{"formula": "amorphous Si3N4 with 4.3 NH2 and 4.3 NH per nm²", "case": "reaction Mo(CO)6 → MoC6O6(NH2)* (in which the surface's Si-N bond parts, with what it took from the surface in brackets) at a full inhibitor layer of butanal (bound by butanal → C4H8O*; 0.9 per nm²), 1.16 nm² cell", "xc": "ωB97M-V//r2SCAN+rVV10", "remark": "not checked against measurements; from a constrained structure, not a true saddle; its edge-sharing tetrahedra may be unusually reactive; one patch of a glass that a learned potential made; the slab has a lower form", "transition-state energy (relative to the separated reactants) [eV]": 1.21, "activation barrier (from the adsorbed state) [eV]": 1.87, "shift of the transition-state energy by the inhibitor (inhibited less uninhibited surface, each at its best site) [eV]": 0.04}
{"formula": "the reaction Ir(C2H4)2Cp(g) + 5/4 (CH3)3CNH2(g) → Ir(s) + 51/8 C2H4(g) + 5/4 HCN(g)", "xc": "rev-vdW-DF2", "remark": "this method missed its lab check, putting depositions too far uphill", "electronic reaction energy [eV]": 4.98, "reaction free energy with each gas at 1 bar (200 °C) [eV]": 0.27, "reaction free energy with each gas at 1 bar (300 °C) [eV]": -0.61, "reaction free energy with each gas at 1 bar (400 °C) [eV]": -1.47}
{"formula": "the gas-phase dissociative electron attachment e⁻ + GeCl2(NH2)2 → GeCl2(NH2) + NH2⁻", "xc": "CCSD(T)//ωB97X-D3(BJ)", "remark": "not checked against measurements", "thermochemical threshold energy at 0 K [eV]": 3.00}
{"formula": "Si(100)-(2×1) with one OH and one H coadsorbed on each dimer in a non-alternating arrangement along the row", "case": "Al atom (bonded to H and 2 C, and to O of the surface) of intact adsorbed AlHMe2, 0.85 nm⁻² coverage", "xc": "r2SCAN ΔSCF on r2SCAN+rVV10 geometries", "remark": "not checked against measurements", "core-level Al 2p3/2 binding-energy shift (relative to Al bonded to H and 2 C in gaseous AlHMe2) [eV]": -2.68, "initial-state part of the Al 2p3/2 shift (relative to Al bonded to H and 2 C in gaseous AlHMe2) [eV]": -1.00, "final-state (screening) part of the Al 2p3/2 shift (relative to Al bonded to H and 2 C in gaseous AlHMe2) [eV]": -1.68}
{"formula": "cubic AlNi", "sg": "#221", "case": "free-standing 0.72 nm thick (100) film, conduction along [011] at 300 K, ordered array of 6.1 fluorine adatoms per nm² on the upper face of 5 atomic layers ending in aluminum on both sides", "xc": "r²SCAN", "remark": "not checked against measurements", "ballistic conductance per width (Fermi level shifted by -0.2 eV) [G₀/nm]": 8.83, "ballistic conductance per width (Fermi level shifted by -0.1 eV) [G₀/nm]": 7.79, "ballistic conductance per width (Fermi level shifted by +0.1 eV) [G₀/nm]": 8.89, "ballistic conductance per width (Fermi level shifted by +0.2 eV) [G₀/nm]": 9.24}
{"formula": "third transition state in the aqueous cleavage of the Si-N bond of Si(NHSiH3)2F-NHSiH3 (a cluster model of silicon nitride) by water (helped by ethylenediamine)", "case": "3 further explicit waters, etchant at 1 mol/L, associative path; at this point: H transfer", "xc": "B3LYP-D4/C-PCM", "Si-N distance (bond to the leaving group) [Å]": 1.842, "magnitude of the imaginary frequency [cm-1]": 894}
{"formula": "gas-phase reaction SiI3OC(CH3)(CHC(CH3)(O)) → CH3C(O)CHCCH2 + SiI3OH", "xc": "ωB97M-V//PBE0-D3(BJ)", "remark": "this method missed its lab check on main-group barriers", "activation enthalpy at 298 K (one step) [kJ/mol]": 306.5}
{"formula": "GeBr2⁻ formation by electron attachment to gas-phase GeBr3 with loss of a neutral bromine atom", "xc": "r2SCAN-D4//ωB97X-D3(BJ)", "remark": "not checked against measurements", "thermochemical threshold energy at 0 K [eV]": 0.01}